Computed values

| Crystal | Case | Theory | Zero-point energy [eV] | Lowest harmonic wavenumber [cm-1] | Highest harmonic wavenumber [cm-1] |
|---|---|---|---|---|---|
| gaseous Co(SiH3)(CO) | name: carbonyl(silyl)cobalt | ωB97X-D3(BJ) | 0.863 | 55 | 2196 |
| gaseous InMe(OH2) | name: aqua(methyl)indium | ωB97X-D3(BJ) | 1.571 | 116 | 3940 |